Calculated properties

Within optB88-vdW//rev-vdW-DF2, the reaction Rh(acac)(CO)2* → Rh(acac)(CO)* + CO* on Rh(111) precovered with 10.2 O per nm² (1.57 nm² cell, acac: acetylacetonate) (remark: the same calculation in rev-vdW-DF2 missed its lab check on clean surfaces' barriers; DFT didn't follow the whole path) is found to have an Ea from the adsorbed reactant of 0.43 eV.
the reaction cyclo[CCCHCHCH]* → CHCHCHCC* on Al-terminated Al3Ta(110) was studied in rev-vdW-DF2 (remark: this method missed its lab check), where its Ea from the adsorbed reactant equals 1.46 eV.
Within optB88-vdW//rev-vdW-DF2, the elementary step MoF2* → MoF* + F* on C-covered Mo(110) with 10.7 preadsorbed C atoms per nm² (in-plane cell area 1.12 nm²) (remark: the same calculation in rev-vdW-DF2 missed its lab check on clean surfaces' barriers; the surface itself rearranges; the layer rearranges into a higher form than its reference, and a lower one may exist; the layer has a lower arrangement that the search missed; may include a further rebuilding of the surface; the saddle is mainly another motion than the bond's breaking) is found to have an Ea from the adsorbed reactant of 0.54 eV.
Within optB88-vdW//rev-vdW-DF2, surface scission of the Ni–CH3N(CH2)CH2CH2N(CH3)CH3 bond, Ni(CH3N(CH2)CH2CH2N(CH3)CH3)* → Ni* + CH3N(CH2)CH2CH2N(CH3)CH3*, on NiSi(111) with mixed Ni/Si termination (remark: the same calculation in rev-vdW-DF2 missed its lab check; the surface itself rearranges) is found to have an Ea from the adsorbed reactant of 0.83 eV.
the dissociation of adsorbed 1,3-cyclohexadiene into adsorbed cyclo[CCHCH2CH2CHCH] and adsorbed H on Co(0001) (chd: 1,3-cyclohexadiene) was studied in rev-vdW-DF2 (remark: this method missed its lab check), where its Ea from the adsorbed reactant equals 0.65 eV and its transition-state energy relative to the gas-phase reactant equals -1.12 eV.
Within optB88-vdW//rev-vdW-DF2, the reaction Ti(C6H6)* → Ti* + C6H6* on Si-terminated C49-TiSi2(021) (axes a < c < b) (remark: the same calculation in rev-vdW-DF2 missed its lab check; only an estimate, as no saddle converged) is found to have an Ea from the adsorbed reactant of 2.03 eV.
Within optB88-vdW//rev-vdW-DF2, the reaction Al(C2H5)(Cp)* → Al(Cp)* + C2H5* on Al-terminated RuAl(100) (remark: the same calculation in rev-vdW-DF2 missed its lab check) is found to have an Ea from the adsorbed reactant of 0.63 eV.
the reaction Cu(dmap)2* → Cu(CH3N(CH3)CH2C(CH3)O)(dmap)* + H* on Cu(111) (dmap: 1-dimethylamino-2-propoxide) was studied in RPBE//rev-vdW-DF2, where its Ea from the adsorbed reactant equals 0.95 eV and its transition-state energy relative to the gas-phase reactant equals 0.98 eV.
Within optB88-vdW//rev-vdW-DF2, the reaction AlCpCl2* → AlCl2* + (Cp)* on Al/Ir-terminated IrAl(110) (remark: the same calculation in rev-vdW-DF2 missed its lab check) is found to have an Ea from the adsorbed reactant of 0.81 eV and a transition-state energy relative to the gas-phase reactant of -2.11 eV.
the reaction SiCl2N(CH3)2* → SiClN(CH3)2* + Cl* on Si-terminated IrSi(011) (axes b < a < c) was studied in r²SCAN+rVV10//rev-vdW-DF2 (remark: the same calculation in rev-vdW-DF2 missed its lab check), where its Ea from the adsorbed reactant equals 0.32 eV.
the reaction AlH* → Al* + H* on Al/Co-terminated CoAl(110) was studied in RPBE//rev-vdW-DF2, where its Ea from the adsorbed reactant equals 0.30 eV.
Within RPBE//rev-vdW-DF2, the reaction MoO2Cl* → MoO2* + Cl* on Si-terminated hexagonal MoSi2(10-11) is found to have an Ea from the adsorbed reactant of 0.72 eV.
the reaction cyclo[C(CHCH)CCCHCH]* → cyclo[C(CH)CCCHCH]* + CH* on Si-terminated NiSi2(111) was studied in RPBE//rev-vdW-DF2 (remark: the surface itself rearranges), where its Ea from the adsorbed reactant equals 2.05 eV.
the reaction Si(CH3)(OC(CF3)(CHC(CF3)(O)))* → hfac* + SiCH3* on Ru(0001) (hfac: hexafluoroacetylacetonate) was studied in r²SCAN+rVV10//rev-vdW-DF2 (remark: the same calculation in rev-vdW-DF2 missed its lab check), where its Ea from the adsorbed reactant equals 0.35 eV.
Within rev-vdW-DF2, the dissociation step *CH3C(C)O → *CH3CO + *C on the (111) facet of Ni (remark: this method missed its lab check) is found to have an Ea from the adsorbed reactant of 1.10 eV.
the reaction AlH(N(CH3)3)* → AlH* + N(CH3)3* on Al/Rh-terminated RhAl(110) was studied in r²SCAN+rVV10//rev-vdW-DF2 (remark: the same calculation in rev-vdW-DF2 missed its lab check; further bonds break past the saddle), where its Ea from the adsorbed reactant equals 1.43 eV.
the reaction IrCl(CO)3* → Ir(CO)3* + Cl* on Ir(111) was studied in RPBE//rev-vdW-DF2 (remark: it probably has a faster way to split), where its Ea from the adsorbed reactant equals 0.11 eV and its transition-state energy relative to the gas-phase reactant equals -1.44 eV.
*CH3NH → *CH3N + *H on t-WSi2(112) (tetragonal phase, Si-terminated) was studied in rev-vdW-DF2 (remark: this method missed its lab check; the surface itself rearranges), where its Ea from the adsorbed reactant equals 1.60 eV.
the reaction cyclo[CCHCHCHCH]* → cyclo[CCCHCHCH]* + H* on Co/Si-terminated CoSi(100) was studied in optB88-vdW//rev-vdW-DF2 (remark: the same calculation in rev-vdW-DF2 missed its lab check), where its Ea from the adsorbed reactant equals 0.89 eV.
the Ti(NH3)Cl4*-to-Ti(HCl)(NH2)Cl3* step over the N/Ti-terminated TiN(100) facet was studied in optB88-vdW//rev-vdW-DF2 (remark: the same calculation in rev-vdW-DF2 missed its lab check), where its Ea from the adsorbed reactant equals 1.54 eV.
Within RPBE//rev-vdW-DF2, the elementary step AlBrI3* + * → AlBrI2* + I* on Al3Ti(110) with Al termination is found to have an Ea from the adsorbed reactant of 0.71 eV.
the elementary step Pt(CH2)(CH3)(CO)2* → Pt(CH3)(CO)2* + CH2* on Si-terminated PtSi(011) (b < a < c setting) was studied in rev-vdW-DF2 (remark: this method missed its lab check), where its Ea from the adsorbed reactant equals 0.68 eV.
Within optB88-vdW//rev-vdW-DF2, the reaction Mo((CH3)3CN)2(CH3NCH2)(N(CH3)2)* → Mo((CH3)3CN)2(N(CH3)2)* + CH3NCH2* on Si-terminated Mo3Si(110) (remark: the same calculation in rev-vdW-DF2 missed its lab check; the barrier may be too low, as DFT didn't follow the whole path) is found to have an Ea from the adsorbed reactant of 0.37 eV.
Within optB88-vdW//rev-vdW-DF2, the reaction Mo(HN(CH3)2)(N(CH3)2)(NH2)* → Mo(N(CH3)2)(NH2)* + HN(CH3)2* on Mo/N-terminated β-Mo2N(001) (remark: the same calculation in rev-vdW-DF2 missed its lab check; only an estimate, as no saddle converged) is found to have an Ea from the adsorbed reactant of 0.81 eV.
the surface reaction CCHCCHC* → CCHC* + CHC* on the Si termination of TiSi(210) indexed with b < c < a was studied in rev-vdW-DF2 (remark: this method missed its lab check; the barrier may be too low, as DFT didn't follow the whole path), where its Ea from the adsorbed reactant equals 1.29 eV.
Within RPBE//rev-vdW-DF2, *SiHCH3 → *CH3 + *SiH on the Si-terminated (10-12) facet of NbSi2 is found to have an Ea from the adsorbed reactant of 1.17 eV.
the elementary step *Al(acac)I → *AlI + *acac over Al/Ni-terminated NiAl(110) (acac: acetylacetonate) was studied in r²SCAN+rVV10//rev-vdW-DF2 (remark: the same calculation in rev-vdW-DF2 missed its lab check), where its Ea from the adsorbed reactant equals 1.22 eV.
Within RPBE//rev-vdW-DF2, cleavage of SiF2N(CH3)2* into N(CH3)2* and SiF2* on MnP-type RhSi(011) terminated by Si (axis convention b < a < c) is found to have an Ea from the adsorbed reactant of 0.44 eV.
Within rev-vdW-DF2, the elementary step SiH3Br* + * → SiH2Br* + H* on TaSi2(10-12) with Si termination (remark: this method missed its lab check; it probably has a faster way to split) is found to have an Ea from the adsorbed reactant of 0.52 eV and a transition-state energy relative to the gas-phase reactant of 0.17 eV.
the surface reaction Ti(C2H5)F3(a) → TiF3(a) + C2H5(a) over Al-terminated TiAl(110) (γ phase) was studied in rev-vdW-DF2 (remark: this method missed its lab check), where its Ea from the adsorbed reactant equals 0.99 eV.
Within RPBE//rev-vdW-DF2, the surface reaction Ta(NH3)I2(ads) → Ta(NH2)(HI)I(ads) on N-terminated ε-TaN(10-11) (remark: the barrier may be far too high, as the path may not begin at the reactant's lowest pose; only an estimate, as no saddle converged) is found to have an Ea from the adsorbed reactant of 1.92 eV.
the reaction Ru(Me-amd)2(CO)2* → Ru(Me-amd)(CO)2* + Me-amd* on Ru/Si-terminated CsCl-type RuSi(110) (Me-amd: N,N'-dimethylacetamidinate) was studied in rev-vdW-DF2 (remark: this method missed its lab check; DFT didn't follow the whole path), where its Ea from the adsorbed reactant equals 0.43 eV and its transition-state energy relative to the gas-phase reactant equals -0.54 eV.